Computed values

Within rev-vdW-DF2, cyclo[C(CH2)CCHCHCH] adsorbed on Sc/Si-terminated ScSi(010) (axes c < a < b) is found to have a shortest C–Sc bond length between adsorbate and surface of 2.30 Å and a max. C-C bond length (adsorbate) of 1.50 Å.